Calculated properties

PET-OMat-S (machine-learned potential) predicts that the (001) face of Ag2Co2Cu (C2/m) (5.5 Å film) has a γ_surf of 1.2 J/m2.
DD-r2SCANH+SOC predicts that Hf2FePtSb2 (I-42d) has a theoretical E_gap of 1.6 eV.
DFT (LDA) gives GePd2Si3Ti4 (Amm2) an electronic density of states near the Fermi level (within about 0.4 eV) of 0.607 states/eV per atom and a mixing energy relative to Ti2PdSi2 and Ti2PdGe2 in the P4/mbm structure of 2.601 meV per atom.
hybrid DFT (HSE06) predicts that a Ru-on-Fe substitution in iron trigallide (P42/mnm) (1 in 8) (remark: doubtful: it includes the strain energy of another functional's geometry) has a substitution energy of -2.2 eV.
DFT (r2SCAN) gives a thin film exposing the (110) face of C3Hf3N2Nb2 (about 9 Å thick (on the ordered crystal's own axes)) an electronic density of states near the Fermi level (within about 0.2 eV) of 0.267 states/eV per atom.
PBE0 predicts that SSb2Se2 (C2/m) has a median optical transition energy of 3.324 eV.
DFT (LDA) predicts that Ge substituting for In in Ag3In (C2/m) (1 in 8) has an electronic density of states near the Fermi level (within about 0.4 eV) of 0.314 states/eV per atom.
HISS gives a Hg-on-Ga substitution in GaMg5Sn (P4/mmm) (1 in 8) (remark: doubtful) an electronic density of states near the Fermi level (within about 0.4 eV) of 0.217 states/eV per atom.
r2SCAN+D3(BJ) predicts that a neutral vacant O site in LaO6OsRa2 (Fm-3m) (30-atom cell) (remark: not the ground state) has a net spin magnetic moment per cell of 9 μB and a maximum atom-resolved spin moment of 1.645 μB.
DFT (PBEsol) gives the (11-20) face of CoGa4Ru2Sc (R-3m) (4.2 Å film) a total magnetic moment per atom of 0.1 μ_B/atom.
DFT (PBEsol) predicts that the (100) surface of InGa2P3 (C2/m) (17.9 Å film) has an electron affinity of 4.1 eV.
hybrid DFT (HSE06) gives a Ge-on-Sb substitution in Ca2MnO6Sb (C2/m) (1 in 4) (remark: not the ground state) a theoretical largest E_g near the Fermi energy of 0.772 eV, a theoretical E_LUMO − E_HOMO of 0.000 eV, a net spin magnetic moment per cell of 15 μB and a maximum atom-resolved spin moment of 3.672 μB.
DFT (PBEsol) predicts that the (110) face of Al4IrNi2Rh (P4/mmm) (8.3 Å film) has a vacuum work function of 4.9 eV.
HISS predicts that the (110) face of lanthanum dititanate (C2/m) (11.6 Å film) (remark: doubtful: it includes the strain energy of another functional's geometry) has a γ_surf of 0.9 J/m2.
DFT (r2SCAN) predicts that a Te-on-P substitution (6-fold site) in Mo2P3 (P-6m2) (1 in 21) has a substitution energy of 3.3 eV.
hybrid DFT (HSE06) gives Co2GeHfSi (Cmcm) an electronic density of states near the Fermi level (within about 0.4 eV) of 0.308 states/eV per atom and a mixing energy relative to Co2HfSi2 and Co2HfGe2 in the I4/mmm structure of 0.933 meV per atom.